compound & space group & system & method & remark & result \\
\hline
Ge(111):H with one H on every top-layer Ge atom, plus 9.6 adsorbed H per nm² & - & periodic surface cell, 1.25 nm² in area & HSE06//r2SCAN+rVV10 & a rebuilt layer, which a real surface needn't reach; r2SCAN+rVV10 missed its lab check on level shifts & HOMO level of the slab's upper half relative to vacuum -5.04 eV; E$_{LUMO}$ − E$_{vac}$ for the upper half of the slab -3.47 eV \\
free-standing (100) slab of polar orthorhombic (Pca21) Hf$_{0.5}$Zr$_{0.5}$O$_2$ with 6 cation layers & - & polarization along c, alternating Hf and Zr planes, 1 O replaced by NH per 26 Å² cell on each surface & one-shot HSE06 on r2SCAN+rVV10 orbitals and geometries & not checked against measurements; the bare film is only metastable & E$_{sub}$ per O replaced by NH (referenced to the clean slab, NH$_3$ consumed, H$_2$O formed, negative if favored) 1.022 eV \\
Ni2AuSn4 & R-3m & - & DFT (PBEsol) & not checked against measurements & Fermi surface area (both spin channels included) 24.9 Å⁻²; average Fermi velocity 8.40 ×10⁵ m/s; density of states at the Fermi level 0.403 states/(eV atom) \\
amorphous gallium zinc oxide with an atomic Ga:Zn ratio of 5:1 & - & Ga atom (bonded to 5 O; to 4 O without the defect; 3.23 Å from the defect) at interstitial H (charge -1; as a hydroxyl; nearest metals Ga at 2.4 Å, Ga at 2.6 Å, Ga at 2.7 Å, Zn at 3.0 Å and Ga at 3.2 Å) & HSE06 on r2SCAN geometries & such values missed their lab check; a learned potential made the glass; metals trap two of the electrons & NQCC C_Q for Ga-71 -18.1 MHz \\
amorphous indium gallium oxide with an atomic In:Ga ratio of 1:1 & - & O atom (neighbours Ga at 1.94 Å (which has 5 O), Ga at 2.09 Å (6 O), In at 2.22 Å (5 O), In at 2.24 Å (6 O)), quenched, defect-free, sample ID 5, 1 eV broadening applied, energy calibrant: measured ZnO peak & LAK with a full core hole on r2SCAN geometries & not checked against measurements; a learned potential made the glass & cross-section at the top of the only O K-edge NEXAFS peak 1.13 Mb \\
gas-phase abstraction Al(CH$_3$CH(CH$_3$)O)(CH$_3$)$_2$ + O → Al(CH$_3$CH(CH$_2$)O)(CH$_3$)$_2$ + OH & - & - & transition-state theory with Eckart tunneling on ωB97M-V//ωB97X-D3(BJ) & in ωB97M-V at 300 °C it's limited by collisions, so only an upper bound; overstated, as the saddle lies below the reactants; the pair may be trapped as a complex & log10(k$_∞$/k$_{coll}$) at 100 °C 0.0; log10(k$_∞$/k$_{coll}$) at 200 °C 0.0; log10(k$_∞$/k$_{coll}$) at 300 °C 0.0; log10(k$_∞$/k$_{coll}$) at 400 °C 0.0 \\
the transition state of the gas-phase protolysis ReF6 + CH3OH → Re(CH3O)F5 + HF & - & doublet path & ωB97X-D3(BJ) & - & imaginary frequency magnitude 404 1/cm; total Hirshfeld charge of the reactant 1 fragment -0.15 e; spin density summed over the first reactant's atoms 0.98 \\
surface reaction TiCl$_4$* → TiCl$_3$* + Cl* on the silicon-terminated (111) face of C54-phase TiSi$_2$ at an initial CH$_3$ coverage of 8.8 per nm² & - & slab area 1.36 × 10⁻¹⁴ cm² per cell & rev-vdW-DF2 & this method missed its lab check on clean surfaces' barriers; the surface itself rearranges; an adsorbed state may be short-lived; may include a further rebuilding of the surface & energy barrier for the surface reaction from the adsorbed initial state 1.65 eV \\
low quartz (O$_2$Si) & - & complex formed by fluorine substituting for oxygen and an oxygen vacancy defect (FO–VO), net spin moment: 0 μB for charge +3, 1 μB for charge +2, metastable defect configuration for charge +3 & HSE06 hybrid DFT & one charge is never the lowest (negative U); the pair isn't bound at some charges; an unsure charge correction; other motions may carry the capture; the carrier changes its orbital on the way; one vibration describes it poorly; such barriers missed their lab check, and real ones can be far lower & Marcus barrier height for electron trapping at the defect with charge +3 1.43 eV \\
NiSi$_2$ & No. 225 & aluminum substituting for silicon (AlSi), rich limits from the elemental reference phases or the onset of spontaneous vacancy formation, neglecting secondary compound phases & RPBE on r2SCAN geometries & not checked against measurements & Al impurity formation energy in the Ni-rich limit, referenced to bulk Al -1.20 eV; Al impurity formation energy in the Si-rich limit, referenced to bulk Al -0.73 eV \\
O diffusion toward the bulk at the Si-terminated Mo$_3$Si(110) surface & - & initial state: most stable subsurface site down to 2.15 Å, final state: most stable site 2.15–4.3 Å deep, moving atom: the most weakly adsorbed of 3 O per cell (4.4 nm⁻²), others remain adsorbed & r2SCAN+rVV10 on rescaled rev-vdW-DF2 geometries & not checked against measurements; a host atom moved far off its site; not the effective barrier, as the route passes a lower minimum that would trap the atom & E$_{TS}$ − E$_{IS}$ without zero-point energy 2.10 eV \\
AlIr & No. 221 & iridium vacancy diffusion, native-atom diffusion, not impurity diffusion & PBEsol on r2SCAN geometries & not checked against measurements; activation energies built on it missed their lab check & barrier to long-range 3D migration 4.93 eV \\
Zn-segregated Mo(110)/TiN(001) coincidence interface & - & 1 solute per 0.84 nm², 12:10 surface unit cell match, twist angle 26.2°, TiN strain -1.9% and -4.1% & r2SCAN meta-GGA & not checked against measurements; an idealized interface, with no sites tried inside the TiN & solute binding energy at the most stable site relative to a substitutional site in bulk Mo, negative if bound -0.63 eV \\
amorphous indium zinc oxide with an atomic In:Zn ratio of 1:2 & - & O atom (bonded to 1 In and 3 Zn; 2.60 Å from the defect) at interstitial H (charge -1; as a hydroxyl; nearest metals Zn at 2.5 Å, Zn at 2.7 Å, In at 2.8 Å, Zn at 2.8 Å and In at 3.1 Å) & LAK on r2SCAN geometries & such values missed their lab check; a learned potential made the glass; it may ionize in a larger cell; metals trap two of the electrons, and in HSE06 such forms are almost never as stable as charge +1; includes a lasting rearrangement of the glass & oxygen-17 quadrupolar coupling C_Q 4.11 MHz \\
CH3COCHCOCH3 adsorbate layer on the rhodium (100) surface & - & 1.16 nm² cell, acac: acetylacetonate & RPBE//rev-vdW-DF2 & not checked against measurements; a forced packing, past saturation & ΔE$_f$ per adsorbate at θ = 5.2 nm⁻² (ref. CH$_4$(g), H$_2$O(g), H$_2$(g)) 8.08 eV \\
bare Ru(0001) & - & band of the antisymmetric C-H stretch of CH3 bonded to three Ru (one mode per cell) at the reacting site after the step AlMe2(OiPr) → AlMe(OiPr)* + Me*, 1.0 nm² cell & r2SCAN+rVV10 & the product may have lower forms & mean bond distance of the stretching bonds 1.113 angstrom; bond-parallel Cartesian force constant k$_∥$ between the two bonded atoms 25.4 eV/Å² \\
AlAs & - & $\mathrm{Vac_{Al}}$-mediated $\mathrm{Ga_{Al}}$ diffusion, path: the lowest for long-range travel, charge -3 & DFT (PBEsol) & not checked against measurements & migration energy 1.67 eV \\
monoclinic HfO$_2$ & No. 14 & complex formed by scandium substituting for hafnium and an oxygen vacancy defect (ScHf–VO), charge 0, spin 1/2, on the O site with 3 Hf at a mean 2.08 Å, about C1 symmetry, nucleus: Sc with 6 O at 2.05 to 2.23 Å, part of the defect, 4.1 Å from the atom with the most spin & DD-PBE0 on HSE06 geometries & transition-metal guests' couplings missed their lab check & a$_{iso}$(⁴⁵Sc) 51.8 MHz; (A$_∥$ − a$_{iso}$)/2 for the ⁴⁵Sc nucleus 8.92 MHz \\
amorphous InGaZnO$_4$ surface carrying 6.9 × 10¹⁴ OH/cm² & - & band of the Al-O stretch of OH bonded to Al and In (mixed with the Al-O stretch of OH bonded to Al and Zn; one mode per cell) at the reacting site after the step O-AlCl2* + H2O → O-AlCl(OH)* + HCl (earlier: AlCl3 monomer binds at O-H and loses Cl as HCl), computational cell 1.2 nm² in area & DFT (PBEsol) & not checked against measurements; one small patch, and a learned potential made the glass; the product may have lower forms; rough, from few k-points & infrared intensity per cell, sum of the two in-plane polarizations 210 km/mol \\
(111) face of bare gold & - & ordered monolayer of the carboxylic acid C3H6O2 (R-COOH → RCOO* + ½ H2, R = ethyl), 4.58 molecules per square nanometre, with 1 in the computational cell & rev-vdW-DF2 & this kind of calculation missed its lab check; without the herringbone reconstruction & molecular layer thickness, taken as the vertical distance from the uncoated surface's top atom to the layer's top atom, H not counted 4.2 angstrom \\
iron interstitial in hydrogenated silicon nitride glass (SiN:H), 20 at.% hydrogen & - & charge state 0, averaged over cells & HSE06 on r2SCAN geometries & not checked against measurements; the glass is a bond-switching model; the glass settles at the lowest site, which raises the barrier; a lower path may be missing; the guest binds to a flaw of the glass in some cells & ΔE‡ for 10 Å migration from the lowest-energy site 2.81 eV \\
amorphous indium zinc oxide with an atomic In:Zn ratio of 1:1 & - & O atom (bonded to 4 Zn; 3.71 Å from the defect) at an O vacancy with one H 4.6 Å away (charge -1; as H on metal; the missing O was bonded to 3 In and 1 Zn; the metals nearest to the vacant site are In at 1.7 Å, In at 2.3 Å, In at 2.5 Å, In at 2.5 Å and Zn at 3.5 Å) & r2SCAN meta-GGA & such values missed their lab check; a learned potential made the glass; it may ionize in a larger cell; metals trap two of the electrons, and in HSE06 such forms are almost never as stable as charge +1; the sign means little, as η is near 1 & oxygen-17 quadrupolar coupling C_Q 2.25 MHz; η$_Q$ 0.96 \\
bare NiAl(110) surface & - & ordered monolayer of the amine C10H6F17N (R-NH2 → RNH2*, R = 1H,1H,2H,2H-perfluorodecyl), 3.46 molecules per square nanometre, with 2 in the computational cell & BEEF-vdW on rev-vdW-DF2 geometries & not checked against measurements & monolayer formation energy per molecule from the uncoated substrate and the vapor (negative values favorable) -1.44 eV; work function of the surface without the monolayer 4.91 eV \\
AsGa & - & complex formed by antisite arsenic on the gallium sublattice and beryllium substituting for gallium (AsGa–BeGa), charge 0, spin 1/2, about Cs symmetry, nucleus: Ga with 4 As at 2.45 to 2.46 Å, 6.13 Å from the atom with the most spin & r2SCAN on HSE06 geometries & - & net unpaired spin inside the atomic Voronoi polyhedron 0.008 electrons \\
free-standing (111) slab of polar orthorhombic (Pca21) ZrO$_2$ with 6 cation layers & - & c-axis polarization, 1×2 cell (92 Å²) containing 1 O vacancy and 2 Al in place of Zr, the dopants in the outermost cation plane on the P− side, with 2 OH⁻ adsorbed on P+ and 2 H⁺ on P− & r2SCAN on r2SCAN+rVV10 geometries & the same calculation in r2SCAN+rVV10 missed its lab check; includes a lasting rearrangement of the host & Al segregation energy ΔE$_{seg}$ (mid-film reference, negative when energetically preferred) -1.087 eV per Al \\
RuSi & No. 221 & tin substituting for silicon (SnSi) & RPBE on r2SCAN geometries & not checked against measurements & Sn impurity formation energy, referenced to bulk Sn and bulk Si 2.24 eV \\
host Si-O bond close to the interface of an amorphous La$_2$O$_3$ film on amorphous SiO$_2$ & - & 2.7 Å into the amorphous SiO2 from interface 1, total charge 0, reaction: Si-O + HCl → Si-Cl + H-O & RPBE & one path at one site in one model; not checked against measurements & energy of the reaction-path starting point relative to the neutral site and HCl at infinite separation 0.21 eV; apparent activation energy relative to the separated neutral site and gas-phase HCl 3.44 eV; energy of the reaction-path end point relative to the neutral site and HCl at infinite separation -0.28 eV \\
heavily V-doped Si$_3$Ge (P-4m2) with 2.08% substitution on the Si sublattice (7.5×10²⁰ cm⁻³) & - & ordered alloy, neutral dopants (periodic supercell), site neighbored by 2 Si and 2 Ge, pristine r2SCAN lattice, site symmetry mm2, spin-orbit coupling excluded & LAK on r2SCAN geometries & not checked against measurements; another form is close in energy, and other methods may prefer it & energy of the conduction-band valley on the Γ→Z line at 0.33 of its length relative to the CB minimum, undoped host 0.156 eV \\
In-Ga-Zn oxide (amorphous, 10:1:1 metal atomic ratio) & - & In atom (bonded to 6 O; 3.75 Å from the defect) at an O vacancy holding one H (charge +1; as H on metal; the missing O was bonded to 2 Ga and 1 Zn; nearest metals Ga at 1.8 Å, Zn at 1.9 Å, Ga at 2.8 Å, Ga at 3.2 Å and In at 3.5 Å) & r2SCAN meta-GGA & such values missed their lab check, which had only other elements; a learned potential made the glass; the sign means little, as η is near 1 & quadrupole coupling constant C_Q of ¹¹⁵In -99 MHz; η$_Q$ 0.96 \\
CHCHCHCHCHCH* dissociation to CHCHCHCHCCH* + H* at the (110) surface of tungsten & - & - & rev-vdW-DF2 & not checked against measurements & reaction energy E$_{rxn}$, non-interacting separate adsorbates -0.95 eV \\
a shorted capacitor of polar (Pca21) Hf0.5Zr0.5O2 (001) between RuAl(110) electrodes & - & 10 cation planes thick, ordered alloy, CsCl-type RuAl strained to fit the film, abrupt single-domain model, polarization counted from cubic fluorite & r2SCAN+rVV10 & not checked against measurements & second in-plane principal strain ε$_2$ of the electrode lattice-matched to the film (tension positive) 1.6 %; maximum principal strain of the electrode matched to the film (tensile positive) 3.4 % \\
O interstitial defect in the vicinity of the monoclinic HfO$_2$(001)/a-SiO$_2$ interface & - & 0.3 Å into the monoclinic HfO2 from interface 2, bonded to 2 O at charge +2, bonded to 2 Hf + 1 Si at charge -2 & HISS & one site in one model; a metastable level in HSE06; the same calculation in HSE06 missed its lab check & E$_t$ − E$_V$ (0/-1, m-HfO$_2$) 3.34 eV; E$_t$ − E$_V$ (-1/-2, m-HfO$_2$) 2.87 eV \\